First-principles data

| compound | case | method | remark | shortest bond length between an Cl atom of the adsorbate and an Mo atom of the surface [angstrom] |
|---|---|---|---|---|
| SiHCl3 adsorbed on bare Mo(110) | coverage 0.89 per nm², intact | rev-vdW-DF2 | at best metastable, as a reacted form is lower in r2SCAN+rVV10 | 2.75 |